Computed values

Crystal  Symmetry  Functional  Energy difference ΔE with respect to the P6/mmm phase [meV atom⁻¹]
SnV  I4/mmm, #139  RPA@r2SCAN  68.80